Simulation summary

CCSD(T)//ωB97X-D3(BJ) predicts that dissociative electron ionisation of isolated Ag(CO) (products: Ag⁺, CO, 2 e⁻) (remark: not checked against measurements) has a thermodynamic threshold (T = 0 K) of 7.57 eV. r2SCAN+rVV10 gives monoclinic (P21/c) ZrO2 with Y on 6.25% of the cation sites and compensating vacancies on 1.56% of the O sites (clamped to the polar phase's (001) plane at -2% biaxial strain, in its own lowest orientation, one quasi-random Zr30Y2O63 cell) a calculated density of 5.914 g/cm³ and an effective phonon frequency of the polar modes of 365 1/cm. optB88-vdW//rev-vdW-DF2 predicts that c-CH2CH2CH2CH2CH2CH/Pt(111) (remark: the same calculation in rev-vdW-DF2 missed its lab check) has a ΔE_form (ref. CH4(g) and H2(g)) of 3.35 eV. r2SCAN+rVV10 predicts that HCl adsorption complex on hydroxylated m-ZrO2(-111) (2.3 terminal OH/nm², 2.3 bridging OH/nm², 2.3 H2O/nm²) (coverage 0.75 per nm², intact) (remark: not checked against measurements; at best metastable, as a reacted form is lower in r2SCAN+rVV10) has a ΔE_ads (negative means binding) of -0.46 eV. r2SCAN+rVV10 gives Er-substituted polar orthorhombic HfO2 with Er on 6.25% of cation sites and 1.56% of the O sites vacant to compensate it ((001) film at -2% biaxial strain, one quasi-random Hf30Er2O63 cell, single domain, axis 1 the long one and 3 along the polarization as counted from fluorite) an e33 (clamped-ion) of 0.62 C/m2, an ionic contribution to the piezoelectric coefficient e33 of -1.45 C/m2 and an elastic constant C33 without internal-strain relaxation of 465 GPa. optB88-vdW//rev-vdW-DF2 predicts that cyclo[C(CHCH2)CHCHCHCHCH] adsorbed on Mo(321) (remark: the same calculation in rev-vdW-DF2 missed its lab check on binding energies) has a harmonic free energy of adsorption at 10 Pa and 200 °C of -2.21 eV, a harmonic free energy of adsorption at 10 Pa and 300 °C of -1.89 eV and a harmonic free energy of adsorption at 10 Pa and 400 °C of -1.58 eV. PBEsol ΔSCF on r2SCAN+rVV10 geometries gives a C atom (bonded to 2 H, O and C) of intact adsorbed EtOH on dried a-SiO2 slab with a free OH coverage of 1.4 nm⁻² and strained Si exposed at the surface (coverage 0.69 per nm²) (remark: not checked against measurements; one small patch, and a learned potential made the glass; the surface is metastable, as it has a lower form) a core-level C 1s binding-energy shift (relative to C bonded to 2 H, O and C in gaseous EtOH) of 1.14 eV. ωB97M-V//ωB97X-D3(BJ) gives WF4(NH2)⁺ → WF3(NH2)⁺ + F (gas phase) (remark: not checked against measurements) a ΔE_diss(0 K) of 4.48 eV. r2SCAN gives F interstitial in amorphous In-Ga-O (In:Ga = 1:2) (charge -1, as a fluoride ion, with F bonded to Ga at 2.01 Å, Ga at 2.05 Å) (remark: a learned potential made the glass) a highest harmonic LVM wavenumber of the defect in a rigid host of 373 1/cm and a Bader charge q_Bader of that F of -0.81 e. a collision-limit estimate on PBE0-D3(BJ) gives the gas-phase reaction Pd(tfac)2 → Pd(tfac) + tfac (tfac: trifluoroacetylacetonato) (remark: not checked against measurements) a log₁₀ of the upper-bound high-pressure-limit rate coefficient in s⁻¹ at 200 °C of -14.9, a log₁₀ of the upper-bound high-pressure-limit rate coefficient in s⁻¹ at 300 °C of -8.4 and a log₁₀ of the upper-bound high-pressure-limit rate coefficient in s⁻¹ at 400 °C of -3.8. PBEsol gives a (001)-oriented SrTiO3/CaHfO3 perovskite superlattice (1 and 1 cation planes in turn, stress-free, space group Pc, pseudocubic axes a ≤ b) (remark: not checked against measurements; the cell is polar, so this may be a frozen ferroelectric's response; omits the quantum motion that keeps real SrTiO3 non-polar) an ionic polarisation using formal charges of 19.0 μC/cm2. r2SCAN gives a-La2O3/a-SiO2 interface with a nearby oxygen vacancy (0.5 Å into the amorphous La2O3 from interface 1, total charge +2, reaction: H in the O vacancy + H on a nearby anion → the vacancy + H2) (remark: one path at one site in one model; the end is hardly a minimum; more than one step, with one saddle converged; not checked against measurements) an activation energy for the reverse reaction, Ea,r of 0.03 eV. r2SCAN+rVV10 predicts that Si2Cl6 at the H-terminated 4H-SiC(0001) surface, one H atom per topmost Si (coverage 1.02 per nm², intact) (remark: not checked against measurements) has a ΔE_ads (negative means binding) of -0.35 eV. r2SCAN + T-matrix and Boltzmann transport gives an As_N center in β-trisilicon tetranitride (6h N site, charge +2, As relaxed off the site, like an interstitial beside a vacancy, no free-carrier scattering, 1e20 defects/cm³) (remark: this method missed its lab check on dopants that give free carriers; the defect's scattering is probably a little low; this method makes the pure crystal's conductivity far too high) an average phonon-defect scattering rate at 2 THz of 12 ns⁻¹, an average phonon-defect scattering rate at 3 THz of 290 ns⁻¹, an average phonon-defect scattering rate at 4 THz of 380 ns⁻¹, an average phonon-defect scattering rate at 6 THz of 210 ns⁻¹, an average phonon-defect scattering rate at 8 THz of 180 ns⁻¹ and an average phonon-defect scattering rate at 12 THz of 190 ns⁻¹. harmonic transition-state theory on r2SCAN+rVV10//rev-vdW-DF2 gives splitting of CH3N(C)CH2* into co-products CH3NC* and CH2* on the (111) face of iridium (remark: the same calculation in rev-vdW-DF2 missed its lab check on barriers; the barrier may be too low, as DFT didn't follow the whole path) a lg(k_fwd/s⁻¹) at 200 °C of 5.3, a lg(k_fwd/s⁻¹) at 300 °C of 6.9, a lg(k_fwd/s⁻¹) at 400 °C of 7.9 and a 300 °C reverse rate constant per site at unit coverages, log10(k/s⁻¹) of 4.5. RPBE//rev-vdW-DF2 gives an adlayer of atomic Si on Si-terminated NiSi2(111) (1.15 nm² cell) (remark: not checked against measurements; lies above a mixture of thinner and denser layers in rev-vdW-DF2) a mean reaction energy per adsorbate for forming the adlayer from SiH4(g) and H2(g), at 5.2 nm⁻² of 0.17 eV, a mean reaction energy per adsorbate for forming the adlayer from SiH4(g) and H2(g), at 10.4 nm⁻² of 0.16 eV and a mean reaction energy per adsorbate for forming the adlayer from SiH4(g) and H2(g), at 13.0 nm⁻² of 0.17 eV. LAK on r2SCAN geometries predicts that an In atom (bonded to 5 O; 3.99 Å from the defect) at an O vacancy holding two H (charge 0; as two H on metals; the missing O was bonded to 4 In; nearest metals In at 2.3 Å, In at 2.6 Å, In at 2.6 Å, In at 2.8 Å and Zn at 3.0 Å) in amorphous In-Zn oxide (In:Zn = 1:2) (remark: such values missed their lab check, which had only other elements; a learned potential made the glass) has a quadrupole coupling constant C_Q of ¹¹⁵In of 225 MHz. HSE06 gives Va_O–Va_O in α-aluminum(III) oxide in R-3c (charge -1, spin 1/2, about Ci symmetry, nucleus: Al with 5 O at 1.88 to 1.98 Å, 2.86 Å from the atom with the most spin, mean of 2 alike) (remark: the isotropic part lacks core polarization) a principal ²⁷Al hyperfine coupling of smallest magnitude of 41.4 MHz, a ²⁷Al principal hyperfine constant Aii (middle in magnitude) of 41.8 MHz and a ²⁷Al principal hyperfine constant Aii (largest in magnitude) of 48.5 MHz. r2SCAN+rVV10 predicts that a single Ir adatom on the Cu(110) surface (remark: the adatom is metastable, as it's lower once it enters or rearranges the surface) has a d(ad–Cu), shortest, most stable site of 2.41 Å, a height above the topmost atom of the clean surface at the most stable adsorption site of 1.15 Å, a QTAIM (Bader) charge at the minimum-energy site of -0.56 e and a magnitude of the Hirshfeld atomic spin population N↑ − N↓ of the adatom at the minimum-energy site of 0.00 μ_B. PBE0-D3(BJ)//ωB97X-D3(BJ) predicts that the gas-phase reaction Si(OCH3)3(CH2CH2CH3) + SiH3OH → Si(OCH3)2(OSiH3)(CH2CH2CH3) + CH3OH (second reactant: a molecular model of a lone silanol, in its smallest model; surface modeled: silica) (remark: not checked against measurements) has an enthalpy of reaction at 298 K of -22.4 kJ mol⁻¹. DD-RSH-CAM predicts that a Ba_W center in 2H-tungsten(IV) sulfide in P6_3/mmc (remark: a further charge may be stable) has a maximum stable charge state, q_max of 0.00 e. RPBE on rescaled PBEsol geometries gives decohesion at a (0001) layer of magnesium atoms substituting for cobalt in hexagonal cobalt metal (Co) in P6_3/mmc (4.78 Mg per nm² or 1 per 4 primitive cells of the plane, neutral cell, cut between atomic planes 1.98 Å apart) (remark: not checked against measurements) a rigid ΔW_sep per Mg atom (doped minus pure crystal) of -0.54 eV, a maximum traction under rigid separation (estimated at the PBEsol peak-traction opening) of 25.7 GPa and a relative change in peak traction with respect to the pure crystal, estimated at the PBEsol peak opening of -11.1 %. HSE06+rVV10 on r2SCAN+rVV10 geometries gives one Ni atom on suspended single-layer 1T-PtS2 with a closest-spaced pair of V_S, one per face (remark: the same calculation in r2SCAN+rVV10 missed its lab check; the empty opening is metastable) a −ΔE_ads at the most stable site, relative to the free atom of 3.95 eV, an energy at the penetration transition state, referenced to the free atom of -3.28 eV, an energy of the most strongly bound site measured from the adatom state on the pristine sheet of -2.15 eV and a ΔETS for passing through the sheet (ref. adatom on pristine sheet) of -1.48 eV. ωB97M-V//ωB97X-D3(BJ) predicts that the gas-phase dissociation AlMe2(iPr)⁺ → AlMe(iPr) + CH3⁺ (remark: not checked against measurements) has a ΔE_diss(0 K) of 5.45 eV. B2GP-PLYP-D3(BJ)//ωB97X-D3(BJ) gives gaseous Mo(cod)(CO)2⁻ (doublet, anion of: dicarbonyl(1,5-cyclooctadiene)molybdenum) a ΔE_elec (quartet − doublet) of 0.58 eV. LAK on r2SCAN geometries predicts that an O atom (bonded to 3 In; 3.32 Å from the defect) at an O vacancy holding one H (charge +1; as H on metal; the missing O was bonded to 2 In and 2 Zn; nearest metals Zn at 2.0 Å, In at 2.2 Å, In at 2.2 Å, Zn at 2.5 Å and Zn at 3.5 Å) in amorphous InGaZnO_x (In/Ga/Zn molar ratio 2/1/1) (remark: such values missed their lab check; a learned potential made the glass) has a C_Q(¹⁷O) of 4.13 MHz. optB88-vdW//rev-vdW-DF2 predicts that HF adsorbed on Si/Ti-terminated Ti5Si3(0001) (remark: the same calculation in rev-vdW-DF2 missed its lab check on binding energies; the program warned about an electronic state) has a harmonic free energy of adsorption at 10 Pa and 200 °C of 0.45 eV, a harmonic free energy of adsorption at 10 Pa and 300 °C of 0.66 eV and a harmonic free energy of adsorption at 10 Pa and 400 °C of 0.87 eV. PBEsol on r2SCAN+rVV10 geometries gives rutile-type TiO2 with 1 Al and 1 V substituted on the Ti sublattice per 16-formula-unit cell (lowest arrangement found, stress-free, space group Cm, the ideal rutile cell's axes a ≤ b) (remark: not checked against measurements) a mean Al Born charge Z* parallel to a of 3.84 e, a mean aluminum dynamical effective charge along the b axis of 3.84 e, a mean Born effective charge Z*cc of Al of 3.90 e, a mean O Born charge Z* parallel to a of -2.94 e, a mean oxygen dynamical effective charge along the b axis of -2.94 e and a mean Born effective charge Z*cc of O of -3.52 e. ωB97M-V//ωB97X-D3(BJ) predicts that the gas-phase dissociation FeH2(CO)2 → FeH(CO)2 + H (remark: not checked against measurements; a ground state's spin is unsure) has a BDE at 0 K of 2.49 eV. r2SCAN gives an O atom (bonded to 1 Al at 1.81 Å and 3 Mo at 2.09 to 2.15 Å; 1.3 Å outside the electrode's outer plane) in a stack of Mo(110)/a-Al2O3/Mo(110) (remark: one small model of the interface; the stack has a lower, rebuilt form) a ground-state Bader charge of O of -1.38 e. r2SCAN predicts that interstitial B in TaC in Fm-3m (under 1 bar each of B2H6 and H2, if no compound forms) (remark: not checked against measurements) has a log₁₀ ceq (dissolved B atoms per host atom, T = 100 °C) of -47.4, a log₁₀ ceq (dissolved B atoms per host atom, T = 400 °C) of -23.8 and a log₁₀ ceq (dissolved B atoms per host atom, T = 800 °C) of -12.7. r2SCAN gives a Zn atom (bonded to 4 O at 1.89 to 2.04 Å) in amorphous InGaZnO_x (In/Ga/Zn molar ratio 4/2/3) (defect-free, quenched sample 1) (remark: such values missed their lab check; a learned potential made the glass) a ⁶⁷Zn quadrupolar coupling constant C_Q of 19.3 MHz and an EFG asymmetry parameter η of 0.35.